Computed values

With PBEsol, we obtain for a (11$\bar{2}$0)-cut slab of C1 Mn2 Zn1 (with a thickness of about 8 Å, orientation given in the ordered crystal's own axes) an a-axis length of 4.848 angstrom, a b-axis lattice constant of 6.460 angstrom, a nearest-neighbor distance averaged over all atoms of 2.051 angstrom and a thickness between the outermost atoms of 7.044 angstrom. Calculations on a 2D form of Br2 Nb1 O1 with mTASK yield an ionization energy of 5.89 eV. With PBEsol, we obtain for B3 Hf2 [Cmcm] a cell volume per atom of 10.9 Å^3/atom. Calculations on Zn substituting for Al (site 1 of 2) in Ga3Al2BAs6 [P1] (1 in 4) with r2SCAN+D3(BJ)+SOC yield a calculated largest eigenvalue gap in the neighborhood of the Fermi level of 0.510 eV and a calculated HOMO-LUMO gap of 0.000 eV. With HSE06, we obtain for the Al1 As1 Ca2 Ge1 (010) surface [P2$_1$/m] (d$_{slab}$ = 16.9 Å) a nearest-neighbor distance averaged over all atoms of 2.669 angstrom, a vertical distance between the film's topmost and bottommost nuclei of 15.30 angstrom and a shortest nearest-neighbor distance of 2.384 angstrom. Calculations on Al1 Ba2 Zn2 [C2/m] with PBEsol yield a cell volume per atom of 28.0 Å^3/atom. Calculations on La2 Ni1 Rh3 [R$\bar{3}$m] with r2SCAN yield an a-axis length of 5.474 angstrom and a lattice constant c of 12.50 angstrom. With LDA, we obtain for Zn2Ge2P3Sb [C2] a cell volume per atom of 21.0 Å^3/atom. With PBEsol, we obtain for the Ga1 Nb4 Sb2 (101) surface [I4/mcm] (d$_{slab}$ = 4.5 Å) a vacuum work function of 4.41 eV. Calculations on a Sr-for-Ba substitution in Ba2 Nb2 O7 [C2/m] (substitution level 1/6) with HISS+SOC yield a calculated largest eigenvalue gap in the neighborhood of the Fermi level of 6.625 eV and a calculated HOMO-LUMO gap of 6.625 eV. With HSE06, we obtain for a neutral La-on-Sr antisite in SrLa2InN [P4/mmm] (30-atom cell, from the pure elements) (remark: doubtful: it includes the strain energy of another functional's geometry) a formation energy of -0.76 eV. With HSE06, we obtain for a neutral S vacancy defect (site 5 of 8) in Be1 Cd1 S4 Zn2 [Cm] (32-atom supercell, referenced to the pure elements) (remark: doubtful: it includes the strain energy of another functional's geometry) a formation energy of 2.70 eV. With WC, we obtain for a neutral Al antisite on the Ca site in Ag1 Al6 Ca1 [P4/mmm] (32 atoms/cell) a density of states N(E) averaged over approximately E$_F$ ± 0.4 eV of 0.289 states/eV per atom. With r2SCAN+rVV10, we obtain for the (101) surface of ThCr2Si2-type BaRu2As2 [I4/mmm] (7.8 Å film) a density of states N(E) averaged over approximately E$_F$ ± 0.2 eV of 0.786 states/eV per atom. Calculations on the (100) surface of Ba2ScO4 [I4/mmm] (10.3 Å film) with HSE03 yield a calculated energy band gap of 0.00 eV. With r2SCAN, we obtain for a neutral Te vacancy defect (4-fold site) in Ru3 Te8 [R$\bar{3}$] (supercell of 33 atoms, under ruthenium-rich conditions) a formation energy of 3.12 eV. With r2SCAN+SOC, we obtain for W8Ge2GaSi13 [Imm2] (far pair) a density of states N(E) averaged over approximately E$_F$ ± 0.4 eV of 0.192 states/eV per atom. Calculations on Al2 Ga1 O6 Sc1 [P$\bar{3}$m1] with HSE06 yield a calculated energy band gap of 5.21 eV. With HISS, we obtain for a neutral Co vacancy defect (next to 4 Co, 4 Rh and 4 W) in Co3 Rh3 Ti1 W1 [P$\bar{4}$m2] (32 atoms/cell) a density of states N(E) averaged over approximately E$_F$ ± 0.4 eV of 0.333 states/eV per atom. Calculations on a Sc-for-Lu substitution in Lu2 Mo1 O6 [I$\bar{4}$2m] (substitution level 1/8) with r2SCAN yield a calculated largest eigenvalue gap in the neighborhood of the Fermi level of 3.635 eV and a calculated HOMO-LUMO gap of 3.635 eV. With PBEsol, we obtain for a neutral Sc vacancy defect (next to 4 Pt and 4 Ru) in Pt1 Ru2 Sc3 [P$\bar{3}$m1] (36-atom supercell, referenced to the pure elements) a formation energy of 4.54 eV. With r2SCAN, we obtain for a neutral O vacancy defect (site 1 of 4) in Ge2 In1 O7 Sc1 [C2] (33 atoms/cell) a mean radial shift ⟨Δr⟩ of the defect's first neighbours (negative if inward) of -0.100 angstrom and a maximum host-atom displacement Δr$_{max}$ of 0.673 angstrom. With r2SCAN+SOC, we obtain for a Ge-for-Bi substitution in Bi1 Cs1 Na2 [Pmmn] (Ge doping level: 12.5%) a calculated HOMO-LUMO gap of 0.000 eV. Calculations on Ag1 Cu5 Ti4 [Cmmm] with HISS yield a calculated energy band gap of 0.00 eV. With HSE06, we obtain for Cu3 Ni3 Sn2 [Pmmm] a density of states N(E) averaged over approximately E$_F$ ± 0.4 eV of 0.350 states/eV per atom. Calculations on a neutral F interstitial in RbHgGaF6 [P312] (27-atom cell) with r2SCAN yield a net μ$_{spin}$ per cell of 1 Bohr magnetons and a largest on-site spin moment of 0.304 Bohr magnetons. With HSE06, we obtain for a neutral Bi vacancy defect (5-fold site) in Ba2 Bi5 Ge1 [I4mm] (32 atoms/cell) a density of states N(E) averaged over approximately E$_F$ ± 0.4 eV of 0.390 states/eV per atom. With r2SCAN, we obtain for an Al-for-Sn substitution in Ga1 Sn3 Zr5 [P6$_3$/mcm] (substitution level 1/12) an a-axis length of 8.679 angstrom, a lattice constant c of 5.884 angstrom, an average nearest-neighbor distance at the 9-coordinate dopant site of 3.012 angstrom and a relative change in volume per atom of -0.491 %. With HSE06, we obtain for V substituting for In in chalcopyrite AgInS2 [I-42d] (1 in 10) a substitution energy of -1.10 eV. With r2SCAN+D3(BJ), we obtain for TaV2SnS8 [P2/m] a formation enthalpy of -0.96 eV per atom. Calculations on the (100) surface of Mg2Pd5Al [Pbam] (10.8 Å film) with HISS yield a calculated energy band gap of 0.00 eV. With r2SCAN+SOC, we obtain for Au substituting for Cu in CaMgCu [P4/nmm] (25% Au) a density of states N(E) averaged over approximately E$_F$ ± 0.4 eV of 0.519 states/eV per atom.